Calculated properties

According to CCSD(T)//ωB97X-D3(BJ), the gas-phase dissociation BMe(OtBu) → BMe + OtBu (remark: not checked against measurements) has a bond dissociation energy at 0 K of 4.67 eV.

According to r2SCAN-D4//ωB97X-D3(BJ), the gas-phase dissociation Pb(OH)2 → Pb(OH) + OH (remark: not checked against measurements) has a bond dissociation energy at 0 K of 3.36 eV.

At the ωB97M-V//ωB97X-D3(BJ) level, the gas-phase dissociation Sn(OtBu) → Sn + OtBu (remark: not checked against measurements; an atom's spin-orbit lowering may be too small) shows a bond dissociation energy at 0 K of 3.21 eV.

At the CCSD(T)//ωB97X-D3(BJ) level, the gas-phase dissociation Se(iPr)2 → Se(iPr) + iPr (remark: not checked against measurements) shows a bond dissociation energy at 0 K of 2.60 eV.

According to PBE0-D3(BJ)//ωB97X-D3(BJ), the gas-phase dissociation HfCl3(OtBu) → HfCl2(OtBu) + Cl (remark: not checked against measurements) has a bond dissociation energy at 0 K of 5.26 eV.

According to ωB97M-V//ωB97X-D3(BJ), gas-phase Sn(SiCl3)Cl3 fragmenting into Sn(SiCl3)Cl2 and atomic chlorine (remark: not checked against measurements) has a bond dissociation energy at 0 K of 3.64 eV.

According to PBE0-D3(BJ)//ωB97X-D3(BJ), the gas-phase dissociation CH2=C=O → CH2C + O (parent molecule: ketene) (remark: not checked against measurements) has a bond dissociation energy at 0 K of 7.50 eV.

At the CCSD(T)//ωB97X-D3(BJ) level, gas-phase SiCl2(AsH3) fragmenting into SiCl(AsH3) and atomic chlorine (remark: not checked against measurements) shows a bond dissociation energy at 0 K of 4.17 eV.